DFT results

Within TM, a (11-20)-oriented slab of intermetallic RbNaTlBi (ca. 11 Å thick, in the ordered crystal's own setting) is found to have an electron affinity of 2.34 eV.

Within PET-MAD-S 1.6 (machine-learned potential), Cd3Hg2SeS4 (space group Imm2) is found to have a formation energy of -0.57 eV/atom.

Within GGA-PBEsol, the CsCl-type NpAs (110) surface (space group Pm-3m, no. 221) (film thickness 9.7 Å) is found to have a theoretical band gap of 0.00 eV.

Within GGA-PBEsol, pseudolyonsite (Cu3V2O8) (remark: not the ground state; doubtful: the moment doesn't fit the electron count, so bands are partly filled on this k-mesh) is found to have a density of states within about 0.4 eV of the Fermi level of 0.277 states/eV per atom, a spin polarisation near the Fermi level of -24.54 % and a largest spin moment on one atom of 0.550 μB.